Computed values

Compound; Case; Method; Remark; Result
Al-substituted rutile TiO₂ (8-f.u. supercell, 2 Al_Ti, 1 oxygen vacancy); most stable configuration found, (110)-oriented film at 50% of the strain needed to lattice-match MoO₂, Cm symmetry, axes of the ideal rutile cell (a ≤ b); PBEsol on r2SCAN+rVV10 geometries; this method missed its lab check; "ε∞ along a 5.54; ε∞ along b 5.54; optical permittivity ε∞ along c 6.60"
a-WO₃ surface (4.1 OH nm⁻²) representing the native oxide of tungsten; acetylacetone (enol) adsorbed, A = 1.46 nm² per cell; rev-vdW-DF2//r2SCAN+rVV10; "not checked against measurements; one patch of a glass that a learned potential made"; adsorption energy for molecular (undissociated) adsorption, negative if favourable -0.92 eV